{"compound": "BiNO₂F₆", "space_group": "Cmmm, No. 65", "system": "at 6 GPa", "method": "rSCAN", "calculated smallest direct gap [eV]": 3.987}
{"compound": "AgAuZnCl₄", "space_group": "I-4, No. 82", "method": "GGA-PBEsol", "electron effective mass [m_e]": 0.33}
{"compound": "LaSc₂Ga₃", "space_group": "P4/mmm, No. 123", "method": "r²SCAN", "lattice constant a [Å]": 3.470, "lattice constant c [Å]": 10.52, "density [g/cm³]": 5.741, "mean distance to the nearest neighbour [Å]": 2.958, "mean distance from Ga to its 13 nearest neighbours [Å]": 3.160}
{"compound": "K₃Ag₂AuCl₆", "space_group": "C2/m, No. 12", "method": "HLE16", "remark": "doubtful", "hole mass (harmonic mean over directions) [m_e]": 3.845}
{"compound": "HgPbS", "space_group": "Pmn2₁, No. 31", "method": "r²SCAN", "electron effective mass [m_e]": 0.35}
{"compound": "Cu₂HgGeS₂Te₂", "space_group": "Fmm2, No. 42", "system": "+0.8% biaxial strain in the (010) plane", "method": "PET-OMat-S (machine-learned potential)", "remark": "without LO-TO splitting", "highest zone-center phonon [cm-1]": 288}
{"compound": "NbRh", "space_group": "P4/mmm", "system": "-0.8% biaxial strain in the (100) plane", "method": "r²SCAN", "lowest optical phonon at the zone centre (negative if imaginary) [cm⁻¹]": 156.5}
{"compound": "zinc silicate-III", "method": "HSE", "calculated smallest direct gap [eV]": 4.661, "experimental value": "Zn2SiO4 (willemite, R-3): band gap = 5.4 eV"}
{"compound": "MgBePb2P2As2", "space_group": "P1", "method": "HSE", "formation energy [eV/atom]": -0.12}
{"compound": "ZrNbC", "space_group": "P-62m, No. 189", "system": "on the lattice of ZrWC", "method": "HSE12+SOC", "density of states within about 0.2 eV of the Fermi level [states/eV per atom]": 0.386}
{"compound": "Cd₂InPN₄", "space_group": "Pmn2₁, No. 31", "system": "on the lattice of Mg2InPN4", "method": "GGA-PBEsol", "remark": "doubtful", "mean electronic relative permittivity": 6.100, "long-wavelength refractive index (mean over directions)": 2.470}
{"compound": "ZrAuMg4", "space_group": "P6/mmm", "method": "r2SCAN+SOC", "density of states within about 0.2 eV of the Fermi level [states/eV per atom]": 0.431}
{"compound": "Cu3Au2Sn", "space_group": "C2/m", "system": "-3% biaxial strain in the (010) plane", "method": "r²SCAN", "lowest optical phonon at the zone centre (negative if imaginary) [cm⁻¹]": 64.00}
{"compound": "SrPb₃S₄", "space_group": "R-3m, No. 166", "method": "GGA-PBEsol", "remark": "doubtful", "static dielectric constant": 59.8}
{"compound": "fluorite-type strontium fluoride", "method": "GGA-PBEsol", "remark": "doubtful: two programs disagree under PBEsol", "mean lattice thermal conductivity at 300 K [W/(m K)]": 8.046, "mean lattice thermal conductivity at 300 K with a single isotope of each element [W/(m K)]": 8.057, "experimental value": "thermal conductivity = 8 W/(m K) (undoped)"}
{"compound": "ordered Hg₀.₅Cd₀.₅S₀.₇₅Se₀.₂₅", "space_group": "P3m1, No. 156", "method": "GGA-PBEsol", "shear modulus (Hill average) [GPa]": 15.66, "Young's modulus (Hill average) [GPa]": 43.08, "elastic constant C11 [GPa]": 80.39, "elastic constant C12 [GPa]": 50.48, "elastic constant C13 [GPa]": 41.84, "elastic constant C33 [GPa]": 90.51}
{"compound": "Sn₃Se₄", "space_group": "Pbam, No. 55", "method": "WC", "calculated band gap [eV]": 0.00}
{"compound": "ZnAl2S4", "space_group": "P-42m", "method": "HSE", "calculated smallest direct gap [eV]": 4.107}
{"compound": "Ru2PtNi", "space_group": "Cmmm", "system": "+2.4% biaxial strain in the (100) plane", "method": "r²SCAN", "resistivity at 300 K [μΩ cm]": 17.3}
{"compound": "InAl2NAs2", "space_group": "Cm", "system": "at 8 GPa", "method": "GGA-PBEsol", "remark": "without LO-TO splitting", "highest zone-center phonon [cm-1]": 681}
{"compound": "cobalt disilicide (CoSi₂)", "space_group": "I4/mcm, No. 140", "system": "at 3 GPa", "method": "r²SCAN", "change in volume [%]": -1.486}
{"compound": "TiMoSi₂C₄", "space_group": "P3m1, No. 156", "method": "HSE", "density of states within about 0.2 eV of the Fermi level [states/eV per atom]": 0.136, "shear modulus (Hill average) [GPa]": 93.28, "Young's modulus (Hill average) [GPa]": 244.3, "elastic constant C11 [GPa]": 373.0, "elastic constant C12 [GPa]": 150.8, "elastic constant C13 [GPa]": 125.1}
{"compound": "ordered Mg₀.₅Zn₀.₅Se", "space_group": "P-4m2, No. 115", "system": "+0.75% shear strain between [100] and [001]", "method": "GGA-PBEsol", "lowest optical phonon at the zone centre (negative if imaginary) [cm⁻¹]": 69.20, "mean lattice thermal conductivity at 300 K [W/(m K)]": 12.37, "lattice thermal conductivity across the c axis at 300 K [W/(m K)]": 13.16, "lattice thermal conductivity along the c axis at 300 K [W/(m K)]": 10.79, "mean lattice thermal conductivity at 300 K with a single isotope of each element [W/(m K)]": 12.97}
{"compound": "barium zinc tungstate (Ba₂ZnWO₆)", "space_group": "Fm-3m, No. 225", "system": "+1.2% biaxial strain in the (110) plane", "method": "GGA-PBEsol", "calculated band gap [eV]": 2.94}